First-principles data

copper indium scandium oxide Cu2InScO4 (#10)
functional: r2SCAN
bulk modulus B_0: 141 GPa

In4SbP3 (P-43m)
functional: PBEsol
bulk modulus B_0: 58 GPa

TiTa2Al4 (I4/mmm)
functional: HSE06
bulk modulus B_0: 141 GPa

beryllium lead sulfide BePb3S4 (#12)
functional: HSE06
bulk modulus B_0: 26 GPa

intermetallic Ti2TaAl3 (#47)
functional: HSE12s
bulk modulus B_0: 137 GPa

intermetallic ScPtCoIn (#216)
functional: PET-OMat-S (machine-learned potential)
bulk modulus B_0: 131 GPa

ilmenite-type calcium metaplumbate
functional: SevenNet-0 (machine-learned potential)
bulk modulus B_0: 97 GPa

La2CaAl (P4mm)
functional: HSE06
bulk modulus B_0: 30 GPa

intermetallic V2MoAl (#40)
functional: PBEsol
bulk modulus B_0: 193 GPa

intermetallic CoIr7 (#225)
functional: HSE06
bulk modulus B_0: 351 GPa

intermetallic NbRhPb (#216)
functional: PBEsol
bulk modulus B_0: 160 GPa

intermetallic Ti2MoAl2 (#12)
functional: PBEsol
bulk modulus B_0: 138 GPa

magnesium mercury oxide Mg5HgO6 (#123)
functional: MACE-MPA-0 (machine-learned potential)
bulk modulus B_0: 119 GPa

lithium cadmium aluminum sulfide LiCd2AlS4 (#121)
functional: PBEsol
bulk modulus B_0: 52 GPa

ZrSi2C3 (Imm2)
functional: SevenNet-0 (machine-learned potential)
bulk modulus B_0: 192 GPa

intermetallic HfRhCo4 (#216)
functional: MACE-MPA-0 (machine-learned potential)
bulk modulus B_0: 195 GPa

SrMg2La (P4/mmm)
functional: MACE-MPA-0 (machine-learned potential)
bulk modulus B_0: 27 GPa

yttrium cobalt nickel selenide Y2CoNiSe6 (#148)
functional: PET-OMat-S (machine-learned potential)
bulk modulus B_0: 82 GPa

intermetallic La2AlPb (#38)
functional: PBEsol
bulk modulus B_0: 53 GPa

zirconium tungsten aluminum carbide ZrW2AlC2 (#194)
functional: PET-OMAD-S (machine-learned potential)
bulk modulus B_0: 216 GPa

intermetallic YIr (#194)
functional: PBEsol
bulk modulus B_0: 118 GPa

CdCu2Se2SiTe2 (#5)
functional: HISS
bulk modulus B_0: 58 GPa

Mg4S2SeTe (#8)
functional: PET-OMAD-S (machine-learned potential)
bulk modulus B_0: 62 GPa

lutetium indium tungsten oxide LuInW2O8 (#164)
functional: PET-MAD-S 1.6 (machine-learned potential)
bulk modulus B_0: 32 GPa